First-principles data

Cu2CdTiSeS3 (space group Cm) was studied in r2SCAN, where its electronic part of the relative permittivity at the r²SCAN level equals 9.88. Within r2SCAN, Cd2Mg2Te3Se (space group P-4m2) is found to have an electronic part of the relative permittivity at the r²SCAN level of 5.98.